a free-standing (100) film of 5 cation layers cut from antipolar orthorhombic (Pbca) HfO2, indexed on a 10.0 × 5.2 × 5.0 Å cell, bare; one-shot HSE06 on r2SCAN+rVV10 orbitals and geometries (remark: not checked against measurements); surface energy (mean of both faces) 2.01 J/m2; relative energy ΔE referenced to monoclinic P21/c bulk 715.7 meV per cation; parent-crystal ΔE vs. bulk monoclinic (P21/c) 56.9 meV per cation